Calculated properties

Crystal  Symmetry  System  Functional  Remark  Result
gaseous ReI2⁺  -  quintet, cation of: rhenium diiodide  ωB97X-D3(BJ)  -  harmonic wavenumber (mode 1 of 3 in ascending order) 48 cm-1; harmonic wavenumber (mode 2 of 3 in ascending order) 246 cm-1; harmonic wavenumber (mode 3 of 3 in ascending order) 277 cm-1
hydroxylated α-Al2O3(0001) with a bridging OH density of 15.3 nm⁻²  -  band of the rock of CH3 bonded to Si (mixed with the bend of OH bonded to two Al; the highest in wavenumber of 3 such; 3 modes per cell) at the reacting site after the step O-H* + SiMe3Cl → O-SiMe3* + HCl, 1.4 nm² per periodic cell  rev-vdW-DF2  such values missed their lab check in r2SCAN+rVV10; the product may have lower forms  harmonic wavenumber (intensity-weighted mean) 817 cm-1
molybdenite (moly disulfide)  P63/mmc  S vacancy complexed with O substituting for S, 2H polytype, at the measured lattice, charge 0, C3v symmetry, local vibrational mode: the highest of 2  DFT-HSE06  -  harmonic wavenumber 594 cm-1
AlN(10-10) slab with a single H adsorbed on every top-layer N and a single NH2 on every top-layer Al  -  band of the antisymmetric deformation of CH3 bonded to Si (6 modes per cell) at the reacting site after the step N-H* + SiMe3(NMe2) → N-SiMe3* + HNMe2, 0.9 nm² per periodic cell  rev-vdW-DF2  the product may have lower forms  harmonic wavenumber (intensity-weighted mean) 1406 cm-1
pristine Ru(0001)  -  band of the rock of CH3 bonded to N (the 3rd highest in wavenumber of 3 such; 2 modes per cell) at the reacting site before the step NMe2* + H* → HNMe2 (earlier: HNMe2 dissociates at a bond to H), 1.0 nm² per periodic cell  rev-vdW-DF2  such values missed their lab check in r2SCAN+rVV10  harmonic wavenumber (intensity-weighted mean) 1019 cm-1
diamond(100)-(2×1), with one H on each dimer atom  -  band of the bend of CH bonded to three C (the higher in wavenumber of 2 such; 24 modes per cell), 1.0 nm² per periodic cell  rev-vdW-DF2  -  harmonic wavenumber (intensity-weighted mean) 1200 cm-1
gaseous HfOBr⁺  -  singlet, cation of: bromooxohafnium  ωB97X-D3(BJ)  -  harmonic wavenumber (mode 1 of 3 in ascending order) 177 cm-1; harmonic wavenumber (mode 2 of 3 in ascending order) 309 cm-1; harmonic wavenumber (mode 3 of 3 in ascending order) 1037 cm-1
diamond-cubic germanium  -  interstitial H, at the measured lattice, charge -1, C3v symmetry, local vibrational mode: the highest of 2, mainly a stretch of Ge-H  DFT-PBEsol  the cell may be too small  harmonic wavenumber (64-site cell, one k-point) 1300 cm-1
gaseous SiHI⁺  -  doublet, cation of: iodosilylene  ωB97X-D3(BJ)  -  harmonic wavenumber (mode 1 of 3 in ascending order) 458 cm-1; harmonic wavenumber (mode 2 of 3 in ascending order) 608 cm-1; harmonic wavenumber (mode 3 of 3 in ascending order) 2161 cm-1
monoclinic hafnium zirconate  Pc  O vacancy complexed with N substituting for O, polar orthorhombic phase, Hf and Zr in alternate (001) planes, charge +3, at a 3-fold site of O, C1 symmetry, local vibrational mode: the only one, mainly a stretch of O-N  HSE06 at r2SCAN's lattice  its lab check passed, but had no case like this; may lie within the host's longitudinal optical band  harmonic wavenumber 891 cm-1
wurtzite gallium mononitride  P63mc  interstitial H complexed with Sc substituting for Ga, charge -1, Cs symmetry, local vibrational mode: the 2nd highest of 4  HSE06 at r2SCAN's lattice  -  harmonic wavenumber 1369 cm-1
gaseous Ni(CO)  -  name: carbonylnickel  ωB97X-D3(BJ)  -  harmonic wavenumber (mode 1 of 4 in ascending order) 354 cm-1; harmonic wavenumber (mode 2 of 4 in ascending order) 355 cm-1; harmonic wavenumber (mode 3 of 4 in ascending order) 586 cm-1; harmonic wavenumber (mode 4 of 4 in ascending order) 2127 cm-1
gaseous AlHCl⁻  -  singlet, anion of: chlorohydridoaluminium  ωB97X-D3(BJ)  -  harmonic wavenumber (mode 1 of 3 in ascending order) 344 cm-1; harmonic wavenumber (mode 2 of 3 in ascending order) 640 cm-1; harmonic wavenumber (mode 3 of 3 in ascending order) 1467 cm-1
otherwise H-saturated Si(110) surface  -  band of the rock of SiH2 bonded to C and Si (mixed with the motion of the slab's own bonds; one mode per cell) at the reacting site before the step SiH2CH3* → SiH* + CH4(g) (at two bonded surface atoms (Si-SiH2CH3 and Si-H)), 1.3 nm² per periodic cell  DFT-PBEsol  less sure, as it couples to atoms that were held  harmonic wavenumber 425 cm-1
gaseous YH3  -  name: yttrium trihydride  ωB97X-D3(BJ)  -  harmonic wavenumber (mode 1 of 6 in ascending order) 100 cm-1; harmonic wavenumber (mode 2 of 6 in ascending order) 564 cm-1; harmonic wavenumber (mode 3 of 6 in ascending order) 564 cm-1; harmonic wavenumber (mode 4 of 6 in ascending order) 1447 cm-1; harmonic wavenumber (mode 5 of 6 in ascending order) 1447 cm-1; harmonic wavenumber (mode 6 of 6 in ascending order) 1523 cm-1
hydroxylated (101) face of α-cristobalite SiO2 with 4.9 OH nm⁻² present as single silanols  -  band of the bend of OH bonded to Hf and Si (one mode per cell) at the reacting site before the step O-HfCl3* + H2S → O-HfCl2(SH)* + HCl (earlier: HfCl4 binds at O-H and loses Cl as HCl), 1.6 nm² per periodic cell  DFT-PBEsol  such values missed their lab check in r2SCAN+rVV10  harmonic wavenumber 1142 cm-1
β-trisilicon tetranitride  P63/m  Mg substituting for Si, charge 0, Cs symmetry, local vibrational mode: the highest of 6, mostly of atoms other than the defect's Mg  HSE06 at r2SCAN's lattice  may lie within the host's longitudinal optical band  harmonic wavenumber 1207 cm-1
hydroxylated (010) surface of β-Ga2O3 with terminal and bridging OH densities of 5.8 and 5.8 nm⁻² respectively  -  band of the bend of OH bonded to Ga (mixed with the bend of OH bonded to two Ga; the 4th highest in wavenumber of 4 such; 2 modes per cell), 1.4 nm² per periodic cell  r2SCAN+rVV10  such values missed their lab check in r2SCAN+rVV10; noisy force constants  harmonic wavenumber (intensity-weighted mean) 784 cm-1; harmonic wavenumber with D in place of H 586 cm-1
monoclinic HfO2  P21/c  Sn on Hf's site next to interstitial H, charge -1, C1 symmetry, local vibrational mode: the highest of 3  HSE06 at r2SCAN's lattice  -  harmonic wavenumber 1420 cm-1
gaseous BHF2⁺  -  doublet, much stretched, cation of: difluoroborane  ωB97X-D3(BJ)  DFT may falsely share the charge between the ion's pieces  harmonic wavenumber (mode 1 of 6 in ascending order) 477 cm-1; harmonic wavenumber (mode 2 of 6 in ascending order) 519 cm-1; harmonic wavenumber (mode 3 of 6 in ascending order) 524 cm-1; harmonic wavenumber (mode 4 of 6 in ascending order) 905 cm-1; harmonic wavenumber (mode 5 of 6 in ascending order) 1069 cm-1; harmonic wavenumber (mode 6 of 6 in ascending order) 1870 cm-1
H-terminated 4H-SiC(0001) (one H per surface Si atom)  -  gain peak (mostly the Si-H stretch of SiH bonded to three C) in the infrared difference spectrum (after less before, reacting groups only, field normal to the surface, 20 cm-1 line width) of the step Si-H* + SiMe3(NMe2) → Si-SiMe3* + HNMe2, 1.0 nm² per periodic cell  r2SCAN+rVV10  the product may have lower forms  harmonic wavenumber 2289 cm-1
gaseous NFBr⁺  -  singlet, cation of: bromofluoronitrogen  ωB97X-D3(BJ)  -  harmonic wavenumber (mode 1 of 3 in ascending order) 430 cm-1; harmonic wavenumber (mode 2 of 3 in ascending order) 847 cm-1; harmonic wavenumber (mode 3 of 3 in ascending order) 1209 cm-1
CuAu-I ordered InGaAs2  P-4m2  O on As's site, In and Ga in alternate (001) planes (the real alloy is mostly random), charge +1, Cs symmetry, local vibrational mode: the 2nd highest of 2  HSE06 at r2SCAN's lattice  -  harmonic wavenumber (64-site cell, one k-point) 392 cm-1
rutile TiO2  P42/mnm  interstitial H, charge +1, Cs symmetry, local vibrational mode: the highest of 2, mainly a stretch of O-H  HSE06 at r2SCAN's lattice  the perfect host has unstable modes in r2SCAN  harmonic wavenumber 3602 cm-1
gaseous TeI2⁺  -  doublet, cation of: tellurium diiodide  ωB97X-D3(BJ)  -  harmonic wavenumber (mode 1 of 3 in ascending order) 72 cm-1; harmonic wavenumber (mode 2 of 3 in ascending order) 251 cm-1; harmonic wavenumber (mode 3 of 3 in ascending order) 258 cm-1